At the LDA on r2SCAN+rVV10 geometries level, a free-standing (011) slab of polar orthorhombic (Pca21) HfO2 with 8 cation layers (polar axis c, with 3 × (O replaced by NH) on each face per 37 Å² cell) (remark: not checked against measurements) shows an E_rel of the parent crystal (reference: bulk monoclinic P21/c) of 48.6 meV per cation.
At the PBEsol on r2SCAN+rVV10 geometries level, a free-standing (011) film of 8 cation layers cut from polar orthorhombic (Pca21) Hf0.5Zr0.5O2 (polar axis c, Hf and Zr in alternate planes, with 1 NH3 taken up on each face per 37 Å² cell) (remark: not checked against measurements) shows an E_rel of the parent crystal (reference: bulk monoclinic P21/c) of 55.2 meV per cation.
At the HSE06 on r2SCAN+rVV10 geometries level, a free-standing (010) film of 5 cation layers cut from polar orthorhombic (Pca21) ZrO2 (polar axis c, bare) (remark: not checked against measurements) shows an E_rel of the parent crystal (reference: bulk monoclinic P21/c) of 62.7 meV per cation.